First-principles data

According to LDA, cubic MnTiV$_2$ [Fm$\bar{3}$m] (remark: without LO-TO splitting) has a highest Γ-point phonon frequency of 291 cm⁻¹. According to PBEsol+D3(BJ), CdHgSSe [P3m1] (remark: without LO-TO splitting) has a highest Γ-point phonon frequency of 271 cm⁻¹.